Calculated properties

compound & case & method & remark & ΔBE(In 3d) relative to the In mean in the defect-free film [eV] \\
\hline
amorphous In-Zn-O with In:Zn = 2:1 & In atom (with a share of the trapped electrons; neighbours O at 2.16, 2.16, 2.29 and 2.34 Å; nearest metal In at 3.08 Å; 2.77 Å from the defect) at interstitial H (charge -1; as a hydroxyl; nearest metals Zn at 2.3 Å, In at 2.5 Å, In at 2.7 Å, In at 2.8 Å and In at 2.9 Å) & LAK ΔSCF on r²SCAN geometries & not checked against measurements; a learned potential made the glass; it may ionize in a larger cell; metals trap two of the electrons, and in HSE06 such forms are almost never as stable as charge +1; without the cell's charged background, about 0.2 eV higher per unit of positive charge & -0.21 \\